Calculated properties

| Compound | Space group | System | expt. | Method | Remark | Result |
|---|---|---|---|---|---|---|
| BaCu₄As₂(101̄0) surface | R3̄m | 4.8-Å-thick slab | - | DFT (PBEsol) | - | mean density of states in a window of roughly ±0.2 eV centred on EF 0.607 states/eV per atom |
| Sc₃Se₂S₂ | P1̄ | - | - | DFT (PBEsol) | - | cell volume per atom 20.4 Å^3/atom |
| ZnCd5Be2S4Te4 | Cm | - | - | r2SCAN meta-GGA | - | me* 0.17 mₑ |
| Ir₄Cu(101) surface | I4/m | 12.8-Å-thick slab | - | DFT (PBEsol) | - | surface formation energy 3.19 J/m² |
| LaYAl₂(110) surface | P4/mmm | 20.6-Å-thick slab | - | DFT-LDA | - | vacuum work function 3.28 eV |
| Ge₂PtS₂Te₂ | - | nanosheet | - | DFT (PBEsol) | - | EA 4.87 eV |
| AuO(110) surface | P2₁/c | 10.9-Å-thick slab | - | HISS | - | theoretical min. direct gap 1.124 eV |
| TaNb₄Ru₅ | P4/m | - | - | PET-OMAD-S (machine-learned potential) | without LO-TO splitting | ω_max(Γ) 235 cm-1 |
| La₆GeSe₅ | C2/m | I on the Se site (site 3 of 3), 1-in-15 replacement | - | SCAN+rVV10 | doubtful: it includes the strain energy of another functional's geometry | substitution energy E_sub 1.86 eV |
| Ba₂Au₄In₃Sb | P4̄m2 | neutral Ba vacancy, 30-site supercell, all Δμ = 0 relative to the elemental phases | - | PET-OMAD-S (machine-learned potential) | - | energy of formation 3.15 eV |
| Sn₄AsTe₇ | P3̄m1 | S on the Te site (site 4 of 4), 1-in-21 replacement | - | r2SCAN+rVV10 | - | lattice parameter a 4.199 Å; c-axis length 24.15 Å; ⟨dNN⟩ (dopant site, 6-fold coordination) 2.995 Å; relative change in volume per atom -1.007 % |
| trinickel carbide(112̄0) surface | P6₃22 | 4.5-Å-thick slab | - | DFT (PBEsol) | - | vacuum work function 4.78 eV |
| Ir₂Cu₂SO₅ | Cm | - | - | optPBE-vdW | - | mean density of states in a window of roughly ±0.4 eV centred on EF 0.581 states/eV per atom |
| MoAs2 | Cmc21 | - | MoAs2 (C2/m): band gap = 0 eV (a metal, no gap) | HSE06 hybrid DFT | - | theoretical energy band gap 0.00 eV |
| LiLa₂FeO₆ | R3̄ | Ru on the Fe site, 1-in-4 replacement | - | r2SCAN meta-GGA | not the ground state | substitution energy E_sub 0.81 eV |
| magnesium selenide | I4̄3m | - | MgSe (rock salt, Fm-3m): density = 4.21 g/cm³ | HSE06 hybrid DFT | - | lattice parameter a 8.080 Å; calculated density 2.600 g/cm3; mean NN distance 2.512 Å; avg. distance from Se to its 4 NNs 2.575 Å |